Simulation summary

PBE0-D3(BJ)//ωB97X-D3(BJ) gives e + TaF(NH2) → F + Ta(NH2)+ + 2e (dissociative ionization, gas phase) (remark: not checked against measurements; a ground state's spin is unsure) a thermochemical threshold energy at 0 K of 13.20 eV. ωB97M-V//ωB97X-D3(BJ) gives the reaction NbOF3(g) + e⁻ → NbOF2⁻(g) + F(g) (remark: not checked against measurements) a thermochemical threshold energy at 0 K of 4.58 eV.